DFT results

SrLa$_{2}$(110) surface (No. 139), t$_{film}$ = 5.3 Å by HSE06 (remark: doubtful) → average DOS within approximately ±0.2 eV of the Fermi level 1.162 states/eV per atom
Y$_{2}$RhZn$_{6}$ (No. 164) by SG4 → average DOS within approximately ±0.2 eV of the Fermi level 0.607 states/eV per atom
SrIr$_{4}$Ga$_{2}$Ge$_{4}$(001) surface (No. 121), t$_{film}$ = 13.4 Å by r2SCAN+SOC → average DOS within approximately ±0.2 eV of the Fermi level 0.359 states/eV per atom
Ti$_{3}$Rh$_{2}$Pd(110) surface (No. 123), t$_{film}$ = 4.1 Å by MS1 → average DOS within approximately ±0.2 eV of the Fermi level 1.079 states/eV per atom
FeCo$_{3}$(11-20) surface (No. 166), t$_{film}$ = 3.7 Å by PBEsol+SOC → average DOS within approximately ±0.2 eV of the Fermi level 1.240 states/eV per atom, highest spin moment of any atom 2.883 μ_B, maximum absolute site-resolved orbital moment m$_{orb}$ 0.109 μ_B
WPt5Cu4 (P4/mmm), (110) surface, 5.9 Å film by PBEsol → average DOS within approximately ±0.2 eV of the Fermi level 0.816 states/eV per atom
Au2ZnAl2 (Pmmn), (010) surface, 10.8 Å film by optB88-vdW (remark: doubtful) → average DOS within approximately ±0.2 eV of the Fermi level 0.268 states/eV per atom
BaScAs(101) surface (No. 129), t$_{film}$ = 7.9 Å by r2SCAN → average DOS within approximately ±0.2 eV of the Fermi level 1.125 states/eV per atom
LaNiCuSi2 (I-4m2), (100) surface, 8.2 Å film by rev-vdW-DF2 → average DOS within approximately ±0.2 eV of the Fermi level 0.733 states/eV per atom
CuZnAs (No. 164) by PBEsol → average DOS within approximately ±0.2 eV of the Fermi level 0.269 states/eV per atom
Zr3SnN (Cmcm), (100) surface, 3.4 Å film by r2SCAN → average DOS within approximately ±0.2 eV of the Fermi level 0.694 states/eV per atom
ZrTi$_{2}$Nb$_{2}$N$_{5}$(110) surface (No. 107), t$_{film}$ = 8.7 Å by r2SCAN → average DOS within approximately ±0.2 eV of the Fermi level 0.396 states/eV per atom
Nb$_{2}$Ni(100) surface (No. 140), t$_{film}$ = 12.3 Å by r2SCAN → average DOS within approximately ±0.2 eV of the Fermi level 1.101 states/eV per atom
CoPdNi$_{2}$(100) surface (No. 119), t$_{film}$ = 3.6 Å by PBEsol+SOC → average DOS within approximately ±0.2 eV of the Fermi level 1.583 states/eV per atom, highest spin moment of any atom 1.964 μ_B, maximum absolute site-resolved orbital moment m$_{orb}$ 0.090 μ_B
ZrTi$_{3}$Se$_{8}$ (No. 166), sheet, thickness of 2 layers by LDA → average DOS within approximately ±0.2 eV of the Fermi level 0.179 states/eV per atom
Cu$_{5}$GaAl$_{2}$(100) surface (No. 139), t$_{film}$ = 4.2 Å by r2SCAN → average DOS within approximately ±0.2 eV of the Fermi level 0.309 states/eV per atom
BaAu2GaAl (I-4m2), (100) surface, 8.9 Å film by SG4 → average DOS within approximately ±0.2 eV of the Fermi level 0.711 states/eV per atom
Cd$_{4}$SnS$_{5}$(001) surface (No. 139), t$_{film}$ = 13.6 Å by r2SCAN → average DOS within approximately ±0.2 eV of the Fermi level 0.114 states/eV per atom
Mn$_{3}$Rh$_{2}$Pt(10-10) surface (No. 164), t$_{film}$ = 3.7 Å by PBEsol → average DOS within approximately ±0.2 eV of the Fermi level 1.282 states/eV per atom, degree of spin polarisation around E$_{F}$ 27.73 %, highest spin moment of any atom 4.033 μ_B
WC-type HfS(11-20) surface, t$_{film}$ = 10.1 Å by PBEsol → average DOS within approximately ±0.2 eV of the Fermi level 0.755 states/eV per atom
BaPtGa (No. 129) by TM → average DOS within approximately ±0.2 eV of the Fermi level 0.727 states/eV per atom
AuAl(010) surface (No. 62), t$_{film}$ = 7.0 Å by r2SCAN+SOC (remark: doubtful) → average DOS within approximately ±0.2 eV of the Fermi level 0.286 states/eV per atom
IrZnIn2 (P63/mmc), (11-20) surface, 11.1 Å film by HSE06 → average DOS within approximately ±0.2 eV of the Fermi level 0.299 states/eV per atom
ZrMnGe, (001) film, ca. 14 Å thick, in the ordered crystal's own setting by HSEsol → average DOS within approximately ±0.2 eV of the Fermi level 0.394 states/eV per atom, degree of spin polarisation around E$_{F}$ -24.75 %, highest spin moment of any atom 3.373 μ_B